Computed values

trigonal ZrTiSe2Te2 [No. 156] by HSE06+D3(BJ) (remark: without LO-TO splitting) → highest phonon wavenumber at q = 0 (without LO–TO splitting) 312 cm^-1
triclinic CdAl2SeTe3 [No. 1] by hybrid DFT (HSE06) → calculated direct gap E_g,dir 2.502 eV
tetragonal Ti2ZnSn [No. 119] by DFT (r2SCAN) → density of states within about 0.2 eV of the Fermi energy 0.637 states/eV per atom, average Fermi velocity 2.167 10⁵ m/s, ħω_p (directional average) 2.214 eV, in-plane Drude plasma frequency 2.150 eV, unscreened plasma frequency along c 2.337 eV, directionally averaged resistivity–mean free path product 25.66 10⁻¹⁶ Ω m²
monoclinic Mg3BiClI2 [No. 6] by DFT (PBEsol) → hole effective mass m_h* harmonically averaged over directions 0.281 mₑ, G_VRH 5.29 GPa, Young's modulus (Voigt–Reuss–Hill average) 14.34 GPa, Poisson's ratio ν_H in the Hill approximation 0.356, polycrystalline P-wave velocity 2.524 km/s
tetragonal Au2CdSiS4 [No. 121] by HISS → hole effective mass m_h* harmonically averaged over directions 0.445 mₑ, max. Γ phonon freq. (computed cell) 512.8 cm^-1
tetragonal Fr2NbSeCl5 [No. 107], +1.5% [001] uniaxial strain by DFT (PBEsol) → static k value 7.3
trigonal Li2SnF6 [No. 162] by DFT (PBEsol) (remark: without LO-TO splitting) → highest phonon wavenumber at q = 0 (without LO–TO splitting) 550 cm^-1
tetragonal IrRh [No. 123] by DFT (r2SCAN) → cell parameter a 2.697 angstrom, length of lattice vector c 3.834 angstrom, density ρ 17.57 g/cm3, average nearest-neighbor distance ⟨d_NN⟩ 2.697 angstrom
cubic NbRuBi [No. 216] by DFT (LDA) → effective mass of electrons 0.29 mₑ
monoclinic Be2Si2P3As [No. 5] by DFT (r2SCAN) → V/N 17.2 Å³/atom
Sr4O3F2 [C2/m] by hybrid DFT (HSE06) → calculated bandgap 4.79 eV
Sr2IrRuFe2Pb4 [C222] by PET-OMat-S (machine-learned potential) → lowest ω_opt(Γ) (< 0 if imaginary) -49.29 cm^-1
Pt5Au [P4/mmm], at 5 GPa by DFT (r2SCAN) → lowest ω_opt(Γ) (< 0 if imaginary) 47.27 cm^-1
monoclinic Ba2LaZrO6 [No. 12], -2.4% [010] uniaxial strain by MACE-MPA-0 (machine-learned potential) → lowest ω_opt(Γ) (< 0 if imaginary) 48.41 cm^-1
orthorhombic TiSnGe2O8 [No. 44] by DFT (PBEsol) → V/N 10.4 Å³/atom
monoclinic Ga2Al3O8 [No. 12] by DFT (PBEsol) → ΔH_f -2.44 eV/atom
rhombohedral Co3PtAl4 [No. 146] by PBEsol+SOC (remark: doubtful: it includes the strain energy of another functional's geometry) → mixing energy relative to PtAl and CoAl in the P213 structure 12.66 meV atom⁻¹
tetragonal Al6MoWCo4 [No. 139] by DFT (r2SCAN) (remark: without LO-TO splitting) → highest phonon wavenumber at q = 0 (without LO–TO splitting) 408 cm^-1
monoclinic Zr2SSe2Te [No. 8], ε = -1.5% along [010], all other strain components zero by r2SCAN+D3(BJ) → average nearest-neighbor distance ⟨d_NN⟩ 2.653 angstrom, shortest Zr nearest-neighbour distance 2.553 angstrom, maximum distance from Zr to its first-shell neighbors 2.900 angstrom
tetragonal PbCd3Se4 [No. 121] by LAK (remark: doubtful: it includes the strain energy of another functional's geometry) → ΔH_f -0.72 eV/atom
Li2GaRhO4 [P2/m] by DFT (r2SCAN) (remark: without LO-TO splitting) → highest phonon wavenumber at q = 0 (without LO–TO splitting) 576 cm^-1
zinc-blende MnN by HISS (remark: without LO-TO splitting) → highest phonon wavenumber at q = 0 (without LO–TO splitting) 561 cm^-1
InGa2Al2Sb5 [Imm2] by DFT (LDA) → ΔH_f -0.13 eV/atom
cubic AgSF6 [No. 225] by LDA+SOC → density of states within about 0.2 eV of the Fermi energy 0.175 states/eV per atom